Calculated properties

Crystal	Case	Functional	Remark	d_min(Zr–O), q = +1 [Å]	off-center displacement of Zr (charge state +1) [Å]	d_min(Zr–O), q = -1 [Å]	off-center displacement of Zr (charge state -1) [Å]
cubic La2O3	Zr_{La}, at the 8a Wyckoff position with 6 O nearest neighbours, average distance 2.45 Å	HSE06	this charge state isn't settled	2.16	0.00	2.12	0.37